Calculated properties

At the DFT (LDA) level, Be2SnSiN4 [Ama2] shows a V/N of 9 Å³/atom.

According to DFT (r2SCAN), Ge2SbScSe5 [P3m1] has a calculated band-gap energy of 0.7 eV.

According to DFT-PBE, the cesium sodium lead bromide CsNaPb2Br6 [P4/mmm] (in the CsNaPb2I6 lattice) has a me* of 0.27 m_e.

At the PET-OMat-S (machine-learned potential) level, the hafnium tantalum niobium nitride HfTaNb2N4 [Pmm2] (-1.5% (001) biaxial strain) shows a V/N of 11 Å³/atom.

At the DFT (r2SCAN) level, the nickel germanide Ni2Ge [P63/mmc] shows a DOS within ~0.2 eV of EF of 0.587 states/eV per atom.

According to PET-MAD-S 1.6 (machine-learned potential), V2CN [P4/mmm] has a V/N of 9 Å³/atom.

At the DFT-PBEsol level, a 2D slab of tin lead oxide Sn3PbO4 (in-plane uniaxial ε = +0.8%, ⊥ shortest lattice translation) shows an E_strain of 0.518 meV/atom and a 2D uniaxial stress σ (positive in tension) of 0.571 N/m.

According to vdW-DF-C09, ordered CdS0.5Se0.5 [P3m1] has a me* of 0.08 m_e.

At the DFT-PBEsol level, H4Pb2CuO4Cl2 [P4mm] (-2% (001) biaxial strain) shows a lattice strain Δd/d0 of the (001) planes of 1.675 %.

According to MACE-MPA-0 (machine-learned potential), the lithium lead nitride Li4PbN2 [I41/amd] has an elastic stiffness constant C11 of 117.0 GPa, an elastic stiffness constant C12 of 22.94 GPa, an elastic stiffness constant C13 of 29.80 GPa, an elastic stiffness constant C33 of 109.2 GPa and an elastic stiffness constant C44 of -30.91 GPa.

According to PET-OMat-S (machine-learned potential), ordered Ta0.5Nb0.5Co2 [F-43m] has a B0 of 210 GPa.

At the rigid-ion Morse (force field) level, ZnSiO3 [R32] (remark: without LO-TO splitting) shows a highest phonon wavenumber at q = 0 (without LO–TO splitting) of 920 cm^-1.